Relaxed structures from a DFT study of the step O-SiH2(NHtBu)* + H2O → O-SiH2(OH)* + tBuNH2 (earlier: SiH2(NHtBu)2 binds at O-H and loses NHtBu as tBuNH2) on amorphous InGaZnO4 with 6.9 OH per nm²

They can include metastable forms, forms that only their symmetry keeps from distorting, and reference structures, such as a clean host or a free molecule. Many lattices were held, and may come from another functional. Learned potentials proposed many of the starting structures, and made any amorphous part.

A slab (12 Ga, 16 H, 12 In, 56 O, 1 Si and 12 Zn atoms), relaxed in r2SCAN+rVV10 with the first 49 atoms held:
109
Lattice="10.829 0 0 0.3179 10.7511 0 0 0 22" pbc="T T F"
H 6.159 1.301 4.788
H 9.985 6.903 4.75
O 6.706 1.677 5.482
H 1.832 8.44 5.487
O 10.09 6.826 5.7
O 8.868 9.608 5.8
H 6.772 5.285 5.884
O 2.513 8.651 6.131
H 3.297 10.146 6.311
O 6.423 4.947 6.713
Zn 3.717 7.121 6.652
Zn 6.086 3.032 6.78
O 2.601 5.678 6.766
Zn 0.766 6.134 6.838
Ga 9.493 8.29 6.821
In 7.698 0.346 6.874
O 3.888 10.652 6.912
O 5.386 7.717 7.192
O 0.259 7.92 7.801
O 4.489 2.702 7.864
Ga 4.83 9.322 7.923
O 7.258 2.042 8.019
O 1.716 3.176 7.993
Zn 1.709 9.127 7.986
H 9.552 5.044 8.146
O 6.345 10.305 8.126
In 2.622 1.39 8.152
O 10.501 5.272 8.197
O 8.415 7.617 8.2
In 3.377 4.463 8.328
In 6.727 6.307 8.395
O 9.246 10.39 8.537
O 0.994 0.127 8.631
O 3.435 8.628 8.993
O 4.987 5.459 9.332
Ga 10.218 0.599 9.431
In 5.629 1.426 9.35
O 8.09 4.944 9.369
O 9.913 2.411 9.484
Zn 8.079 2.971 9.499
In 7.68 9.351 9.533
In 0.573 3.853 9.64
In 10.23 7.105 9.588
O 3.678 0.929 9.87
O 2.184 5.177 9.933
Zn 4.381 7.154 10.131
O 6.286 7.765 10.135
O 6.467 2.804 10.714
Zn 2.419 8.978 10.718
O 0.556 8.516 10.636
O 6.559 0.059 10.739
O 1.552 2.374 10.879
Zn 5.648 4.546 11.027
O 10.401 5.538 10.968
Ga 8.678 4.968 11.197
O 8.756 8.303 11.238
O 9.952 0.345 11.28
Ga 2.919 1.217 11.647
O 3.305 7.32 11.657
Ga 7.096 7.517 11.812
Ga 10.274 9.34 11.859
O 8.913 3.29 11.966
In 2.303 5.419 12.031
O 7.169 5.689 11.98
O 3.088 10.109 12.068
In 10.76 2.175 12.199
In 6.523 1.279 12.359
O 4.252 4.602 12.386
O 4.457 1.726 12.667
Zn 4.104 8.63 12.907
O 6.002 8.3 13.047
O 1.612 1.295 13.205
O 0.979 4.061 13.286
Ga 4.769 3.333 13.62
O 1.344 6.602 13.591
O 10.787 9.587 13.619
O 7.788 10.728 13.73
O 6.643 2.908 13.806
Ga 8.432 3.378 13.786
Zn 1.903 10.265 13.973
H 5.268 5.901 14.066
H 1.885 7.276 14.06
O 9.767 2.126 14.231
O 9.144 4.997 14.279
Ga 6.92 9.237 14.382
Zn 9.221 0.316 14.469
Ga 0.245 5.363 14.514
O 2.932 8.67 14.508
O 8.253 8.01 14.714
O 5.253 5.277 14.807
In 1.479 2.521 14.857
O 3.593 3.043 15.075
Zn 10.243 8.471 15.121
H 3.496 8.849 15.276
Ga 8.559 6.345 15.432
O 5.596 9.601 15.58
H 3.67 3.764 15.711
O 1.409 0.638 15.786
O 10.372 6.684 15.77
H 5.526 10.545 15.756
O 0.977 4.265 15.948
O 10.009 10.152 16.156
H 0.607 0.383 16.269
Si 5.704 5.763 16.341
O 7.297 5.709 16.553
H 5.147 7.115 16.558
H 0.524 4.332 16.793
H 9.351 10.107 16.856
H 5.053 4.746 17.201

A slab (12 Ga, 16 H, 12 In, 56 O, 1 Si and 12 Zn atoms), relaxed in rev-vdW-DF2 with the first 49 atoms held:
109
Lattice="10.829 0 0 0.3179 10.7511 0 0 0 22" pbc="T T F"
H 6.159 1.301 4.788
H 9.985 6.903 4.75
O 6.706 1.677 5.482
H 1.832 8.44 5.487
O 10.09 6.826 5.7
O 8.868 9.608 5.8
H 6.772 5.285 5.884
O 2.513 8.651 6.131
H 3.297 10.146 6.311
O 6.423 4.947 6.713
Zn 3.717 7.121 6.652
Zn 6.086 3.032 6.78
O 2.601 5.678 6.766
Zn 0.766 6.134 6.838
Ga 9.493 8.29 6.821
In 7.698 0.346 6.874
O 3.888 10.652 6.912
O 5.386 7.717 7.192
O 0.259 7.92 7.801
O 4.489 2.702 7.864
Ga 4.83 9.322 7.923
O 7.258 2.042 8.019
O 1.716 3.176 7.993
Zn 1.709 9.127 7.986
H 9.552 5.044 8.146
O 6.345 10.305 8.126
In 2.622 1.39 8.152
O 10.501 5.272 8.197
O 8.415 7.617 8.2
In 3.377 4.463 8.328
In 6.727 6.307 8.395
O 9.246 10.39 8.537
O 0.994 0.127 8.631
O 3.435 8.628 8.993
O 4.987 5.459 9.332
Ga 10.218 0.599 9.431
In 5.629 1.426 9.35
O 8.09 4.944 9.369
O 9.913 2.411 9.484
Zn 8.079 2.971 9.499
In 7.68 9.351 9.533
In 0.573 3.853 9.64
In 10.23 7.105 9.588
O 3.678 0.929 9.87
O 2.184 5.177 9.933
Zn 4.381 7.154 10.131
O 6.286 7.765 10.135
O 6.467 2.804 10.714
Zn 2.419 8.978 10.718
O 0.55 8.516 10.663
O 6.531 0.042 10.764
O 1.556 2.384 10.925
O 10.411 5.534 10.99
Zn 5.622 4.54 11.061
Ga 8.675 4.963 11.216
O 9.946 0.348 11.302
O 8.75 8.302 11.267
Ga 2.933 1.213 11.669
O 3.304 7.31 11.669
Ga 7.084 7.519 11.838
Ga 10.276 9.34 11.913
O 8.911 3.288 12.022
O 7.159 5.68 12.009
In 2.283 5.412 12.065
O 3.088 10.102 12.085
In 10.768 2.172 12.261
In 6.542 1.271 12.391
O 4.251 4.61 12.449
O 4.467 1.714 12.709
Zn 4.105 8.615 12.932
O 6.005 8.26 13.128
O 1.623 1.289 13.275
O 0.988 4.065 13.362
O 1.327 6.635 13.637
Ga 4.763 3.323 13.681
O 10.768 9.589 13.694
O 7.77 10.707 13.803
O 6.644 2.896 13.868
Ga 8.433 3.4 13.856
Zn 1.896 10.257 14.046
H 1.908 7.283 14.123
H 5.305 5.975 14.204
O 9.77 2.134 14.312
O 9.142 5.025 14.368
Ga 6.892 9.221 14.489
Zn 9.188 0.329 14.575
Ga 0.263 5.379 14.599
O 2.95 8.661 14.56
O 5.252 5.318 14.929
O 8.236 8.025 14.91
In 1.49 2.511 14.952
O 3.63 3.007 15.173
Zn 10.248 8.476 15.229
H 3.549 8.86 15.314
Ga 8.558 6.334 15.587
O 5.539 9.588 15.676
H 3.713 3.739 15.814
H 5.453 10.546 15.829
O 1.444 0.621 15.894
O 10.39 6.684 15.896
O 1.029 4.282 16.046
O 10.05 10.184 16.266
H 0.612 0.37 16.355
Si 5.704 5.741 16.496
O 7.312 5.651 16.717
H 5.164 7.102 16.771
H 0.545 4.33 16.889
H 9.394 10.13 16.981
H 5.038 4.686 17.315

A slab (12 Ga, 16 H, 12 In, 56 O, 1 Si and 12 Zn atoms), relaxed in PBEsol with the first 49 atoms held:
109
Lattice="10.829 0 0 0.3179 10.7511 0 0 0 22" pbc="T T F"
H 6.159 1.301 4.788
H 9.985 6.903 4.75
O 6.706 1.677 5.482
H 1.832 8.44 5.487
O 10.09 6.826 5.7
O 8.868 9.608 5.8
H 6.772 5.285 5.884
O 2.513 8.651 6.131
H 3.297 10.146 6.311
O 6.423 4.947 6.713
Zn 3.717 7.121 6.652
Zn 6.086 3.032 6.78
O 2.601 5.678 6.766
Zn 0.766 6.134 6.838
Ga 9.493 8.29 6.821
In 7.698 0.346 6.874
O 3.888 10.652 6.912
O 5.386 7.717 7.192
O 0.259 7.92 7.801
O 4.489 2.702 7.864
Ga 4.83 9.322 7.923
O 7.258 2.042 8.019
O 1.716 3.176 7.993
Zn 1.709 9.127 7.986
H 9.552 5.044 8.146
O 6.345 10.305 8.126
In 2.622 1.39 8.152
O 10.501 5.272 8.197
O 8.415 7.617 8.2
In 3.377 4.463 8.328
In 6.727 6.307 8.395
O 9.246 10.39 8.537
O 0.994 0.127 8.631
O 3.435 8.628 8.993
O 4.987 5.459 9.332
Ga 10.218 0.599 9.431
In 5.629 1.426 9.35
O 8.09 4.944 9.369
O 9.913 2.411 9.484
Zn 8.079 2.971 9.499
In 7.68 9.351 9.533
In 0.573 3.853 9.64
In 10.23 7.105 9.588
O 3.678 0.929 9.87
O 2.184 5.177 9.933
Zn 4.381 7.154 10.131
O 6.286 7.765 10.135
O 6.467 2.804 10.714
Zn 2.419 8.978 10.718
O 0.559 8.513 10.641
O 6.549 0.056 10.744
O 1.548 2.368 10.889
Zn 5.654 4.548 11.046
O 10.407 5.538 10.967
Ga 8.684 4.966 11.192
O 8.755 8.302 11.238
O 9.947 0.342 11.281
Ga 2.921 1.205 11.644
O 3.3 7.312 11.649
Ga 7.094 7.513 11.812
Ga 10.278 9.339 11.862
O 8.919 3.295 11.974
In 2.322 5.402 12.046
O 7.18 5.686 11.985
O 3.097 10.099 12.065
In 10.761 2.17 12.214
In 6.52 1.258 12.375
O 4.292 4.632 12.442
O 4.456 1.718 12.668
Zn 4.11 8.612 12.894
O 6.004 8.275 13.064
O 1.613 1.271 13.212
O 0.986 4.044 13.305
Ga 4.769 3.307 13.638
O 1.416 6.563 13.647
O 10.767 9.568 13.632
O 6.646 2.88 13.817
Ga 8.432 3.372 13.792
O 7.737 10.702 13.797
Zn 1.886 10.247 13.988
H 1.961 7.268 14.105
O 9.748 2.095 14.227
H 5.222 5.85 14.175
O 9.154 4.971 14.334
Ga 6.89 9.19 14.435
Zn 9.187 0.294 14.48
Ga 0.276 5.348 14.546
O 2.938 8.654 14.492
O 8.238 7.998 14.82
In 1.487 2.49 14.875
O 5.251 5.221 14.925
O 3.603 3.01 15.099
Zn 10.229 8.459 15.145
H 3.55 8.847 15.239
Ga 8.57 6.313 15.493
O 5.524 9.495 15.609
H 3.668 3.781 15.697
O 1.403 0.605 15.799
O 10.39 6.675 15.792
H 5.452 10.441 15.827
O 1.005 4.237 15.98
H 0.545 0.339 16.213
O 10.073 10.164 16.163
Si 5.74 5.72 16.455
O 7.348 5.657 16.645
H 5.191 7.093 16.668
H 0.492 4.255 16.806
H 9.443 10.135 16.902
H 5.105 4.696 17.342
